Calculated properties

Calculations on Pb4 Pt1 (space group P4/nbm) with r2SCAN meta-GGA yield a net spin moment of 0.0 Bohr magnetons per atom. With r2SCAN meta-GGA, we obtain for Ac1 Fe2 Si2 (space group I4/mmm) a net spin moment of 0.0 Bohr magnetons per atom. Calculations on Ac1 Cu1 Sn1 (space group P4₂mc) with r2SCAN meta-GGA yield a shear modulus G of 33 GPa and a Young's modulus (Y) of 85 GPa. With r2SCAN+U, we obtain for Na2 Ni1 O4 Ti1 (space group P2/c) a ΔEf of -2.3 eV/atom.